{"formula": "Sn7HgS8", "sg": "Pmc21", "xc": "r²SCAN+rVV10", "cell volume per atom [Å³/atom]": 24.9}
{"formula": "La2ThV2N6", "sg": "I4/mmm", "xc": "r²SCAN", "cell volume per atom [Å³/atom]": 13.6}
{"formula": "Re2Ag6O8TeSe", "sg": "P21", "xc": "r²SCAN", "cell volume per atom [Å³/atom]": 21.5}
{"formula": "Cd4NaCs3Te6", "sg": "C2", "xc": "r²SCAN+rVV10", "cell volume per atom [Å³/atom]": 36.9}
{"formula": "ScMnP", "sg": "P4/nmm", "xc": "r²SCAN", "cell volume per atom [Å³/atom]": 15.4}
{"formula": "ThNiO", "sg": "P4/mmm", "xc": "r²SCAN", "cell volume per atom [Å³/atom]": 17.3}
{"formula": "AlNa3O3", "sg": "P-1", "xc": "r²SCAN", "cell volume per atom [Å³/atom]": 13.2}
{"formula": "TiVO5H", "sg": "P21/c", "xc": "r²SCAN+U+rVV10", "cell volume per atom [Å³/atom]": 11.5}
{"formula": "HfSc2Au2Ba6O10", "sg": "I4/mmm", "xc": "r²SCAN", "cell volume per atom [Å³/atom]": 19.2}
{"formula": "Ta3CsTe2S4", "sg": "Amm2", "xc": "r²SCAN", "cell volume per atom [Å³/atom]": 28.6}
{"formula": "Sc2MoSi2", "sg": "P4/mbm", "xc": "GGA-PBEsol", "cell volume per atom [Å³/atom]": 16.7}
{"formula": "GeSi2O6", "sg": "C2", "xc": "r²SCAN+rVV10", "cell volume per atom [Å³/atom]": 12.6}
{"formula": "CuAg2PO4", "sg": "P1", "case": "without spin polarization", "xc": "r²SCAN", "cell volume per atom [Å³/atom]": 12.8}
{"formula": "TcZr6ThPb8O24", "sg": "R3", "xc": "r²SCAN", "cell volume per atom [Å³/atom]": 14.5}
{"formula": "Al5AgSe4S4", "sg": "F-43m", "xc": "HSE06", "cell volume per atom [Å³/atom]": 20.1}
{"formula": "NiO3H2", "sg": "P212121", "xc": "r²SCAN+U", "cell volume per atom [Å³/atom]": 8.2}